compound & symmetry & system & method & electron work function [eV] \\
\hline
Nb$_{15}$MoO$_{41}$ & C2 & (20-1) face, top layer O, then a half-occupied layer of O, Mo, Nb, 3 O (out of 4 O) and Nb & r²SCAN & 7.51 \\
YPd$_{2}$Si$_{2}$ & I4/mmm & (001) face, top layer Y, then Si & r²SCAN & 2.89 \\
CaAu & Cmcm & (010) face, top layer Ca, then Au & r²SCAN & 2.62 \\
Pd$_{5}$AlSi & P4/mmm & (101) face, top layer Pd, then Pd and AlSi & r²SCAN & 4.52 \\
LaZn$_{4}$ & Cmcm & (101) face, top layer Zn, then LaZn$_{2}$ & r²SCAN & 3.74 \\
YbRh$_{2}$Ge$_{2}$ & I4/mmm & (001) face, top layer Ge, then 2 Rh & r²SCAN & 4.61 \\
full-Heusler Co$_{2}$TiSn & - & (111) face, top layer a half-occupied layer of Ti, then Co & r²SCAN & 3.41 \\
Li$_{2}$AuGe & F-43m & (110) face, top layer Li$_{2}$AuGe, then Li$_{2}$AuGe & r²SCAN & 4.02 \\
AuSnAs & C2 & (001) face, top layer Sn, then Au & r²SCAN+rVV10 & 4.35 \\
η-Nb$_{3}$Fe$_{3}$N & - & (110) face, top layer a half-occupied layer of Fe, then Nb$_{2}$Fe$_{3}$N & r²SCAN & 3.83 \\
theta-copper dialuminide & - & (101) face, top layer Al, then Cu & r²SCAN & 4.62 \\
Pd$_{2}$HfIn & Fm-3m & (110) face, top layer Pd$_{2}$HfIn, then Pd$_{2}$HfIn & r²SCAN & 4.24 \\
AuCu4Dy (111) & No. 216 & 3 Cu termination above Dy & r²SCAN & 4.73 \\
Ta$_{4}$SiC$_{2}$ & Cmcm & (001) face, top layer TaSi, then Ta & r²SCAN & 4.02 \\
L12 Cu$_{3}$Au & - & (111) face, top layer Cu$_{3}$Au, then Cu$_{3}$Au & r²SCAN & 4.89 \\
Ti$_{8}$N$_{5}$ & P-4m2 & (100) face, top layer Ti$_{4}$N$_{3}$, then Ti$_{4}$N$_{2}$ & r²SCAN & 3.04 \\